First-principles data

PBEsol gives TaNbCo6 (P4/mmm) a N(E) within ~0.2 eV of E_F of 0.976 states/eV per atom.

PBE gives V₆BiSb (P6̄m2) ((112̄0)-plane biaxial strain: +3%) a lattice parameter a of 5.764 angstrom, a cell length c of 4.742 angstrom, a density of 7.945 g/cc, an average nearest-neighbour interatomic distance of 2.529 angstrom, a minimum first-shell coordination distance d_min of Sb of 2.786 angstrom and a first-shell Sb bond distance (max.) of 3.014 angstrom.

MACE-MPA-0 (machine-learned potential) gives InAg₇O₄ (P2/m) an isotropic shear modulus μ (Hill approximation) of 2.88 GPa and an E_Hill of 8.45 GPa.

PBEsol gives B2 LuIr (remark: doubtful) a stiffness matrix element C11 of 156.9 GPa.